First-principles data

hydroxyl-covered m-HfO₂(-111) with terminal OH at 2.3/nm², bridging OH at 2.3/nm² and H₂O at 2.3/nm², surface Hf atom (bonded to 6 O, and to O of the adsorbate; 2.0 Å below the adsorbate-free surface's top heavy atom) beside intact adsorbed iPrOH, surface concentration Γ = 0.76 nm⁻² | HSE06 ΔSCF on r2SCAN+rVV10 geometries (remark: its lab check passed, but had no case like this; less sure for a transition metal in a compound) | core-level Hf 4f7/2 binding-energy shift (relative to the substrate's own line): 0.31 eV